Computed values

formula & space group & method & colour CIELAB (L*) & colour CIELAB (a*) & colour CIELAB (b*) & colour CIELAB (C*) \\
\hline
Sc2RhGa2 & C2/m & DFT-r2SCAN & 77 & 4 & 6 & 7 \\
PdIrTe₄ & P2/m, no. 10 & r²SCAN+rVV10 & 81 & -2 & 5 & 6 \\
Sr₂MgCu₆Zn & C2/m, no. 12 & DFT-r2SCAN & 87 & -2 & 12 & 12 \\
CaAg₂In & Fm3̄m, no. 225 & DFT-r2SCAN & 91 & -3 & 7 & 7 \\
Cu₂S (dicopper sulfide) & P2₁, no. 4 & DFT-r2SCAN & 64 & 2 & -1 & 2 \\
SmIrSb & Pnma, no. 62 & DFT-r2SCAN & 70 & 4 & -1 & 4 \\
Ba₂Mg₁₅Al₂ & R3̄m, no. 166 & DFT-r2SCAN & 91 & 0.00 & 0.00 & 0.00 \\
ZrTa2Te6 & C2/m & r²SCAN+rVV10 & 62 & 6 & 4 & 8 \\
LaZrTi & P4/nmm, no. 129 & DFT-r2SCAN & 84 & 2 & -1 & 2 \\
Ba₂Ag₅Ga₄ & Fmmm, no. 69 & DFT-r2SCAN & 81 & 3 & 3 & 4 \\
BaPdZn & P6₃/mmc, no. 194 & DFT-r2SCAN & 78 & -1 & 8 & 8 \\
BaPt₃P₃ & Pm3̄n, no. 223 & DFT-r2SCAN & 86 & -6 & 7 & 9 \\
Pd₂P & Fm3̄m, no. 225 & DFT-r2SCAN & 75 & 4 & 23 & 24 \\
HfTaAl₆ & P4/mmm, no. 123 & DFT-r2SCAN & 77 & 0.00 & -5 & 5 \\
CaRuAsF & P4/nmm, no. 129 & DFT-r2SCAN & 74 & -8 & 9 & 12 \\
Sc₂Cu₃Si & P6₃/mmc, no. 194 & DFT-r2SCAN & 77 & 6 & -1 & 6 \\
Th₆As₂P₃S & C2/m, no. 12 & r²SCAN+rVV10 & 53 & 17 & -4 & 17 \\
Pt₉InSb₂ & P4/mmm, no. 123 & DFT-r2SCAN & 83 & -2 & 2 & 3 \\
SrRhBi & P21/c & r²SCAN+rVV10 & 74 & 1 & 5 & 5 \\
Ag₃Au₅ & Cmmm, no. 65 & DFT-r2SCAN & 92 & 0.00 & 38 & 38 \\
NaCuTeSe3 & P21/m & r²SCAN+rVV10 & 74 & -1 & 1 & 1 \\
WMo₃Te₂Se₂S₄ & P3m1, no. 156 & r²SCAN+rVV10 & 71 & -1 & -3 & 3 \\
La3HfAs4 & Cmmm & r²SCAN+rVV10 & 67 & -1 & 0.00 & 1 \\
Ca5PdAu4 & P4/mmm & DFT-r2SCAN & 78 & 5 & 6 & 8 \\
LaZrSe₃ & Cmcm, no. 63 & r²SCAN+rVV10 & 58 & -2 & -12 & 12 \\
Sr₂PdPt & P4/mmm, no. 123 & DFT-r2SCAN & 79 & 1 & 5 & 5 \\
Ta2NbIn & P4/mmm & DFT-r2SCAN & 78 & 2 & -2 & 2 \\
RuZnGe₄ & I4/mcm, no. 140 & DFT-r2SCAN & 80 & 1 & -1 & 1 \\
BaIrZn₂Ge & P4/mmm, no. 123 & DFT-r2SCAN & 68 & 0.00 & -4 & 4 \\
LaScTiIr₂ & I4̄m2, no. 119 & DFT-r2SCAN & 75 & -1 & 2 & 2 \\
HfZr₃Zn₂ & P4/mmm, no. 123 & DFT-r2SCAN & 79 & 2 & 4 & 5 \\
Sr₂Rh₅Ge₄ & Fmmm, no. 69 & DFT-r2SCAN & 76 & -1 & 9 & 9 \\